First-principles data

1. Ta₂InB [No. 194]: r²SCAN shortest Ta–B bond length 2.23 angstrom, shortest Ta–In bond length 3.03 angstrom
2. Pd4AuSb [C2/m], 121Sb Mössbauer spectrum: r²SCAN Sb isomer shift δ (vs. InSb) 0.90 mm/s, Mössbauer quadrupole coupling of antimony -4.73 mm/s, principal component of the electric field gradient at the antimony site 10.8 ×10²¹ V/m², EFG asymmetry (Sb) 0.50
3. La₂CrIr₃As₄ [No. 115]: r²SCAN V/N 19.0 Å^3/atom
4. alpha-bismuth niobate: r²SCAN average Bader volume of Bi 19.8 Å³, average Bader volume of Nb 9.2 Å³, average Bader volume of O 13.8 Å³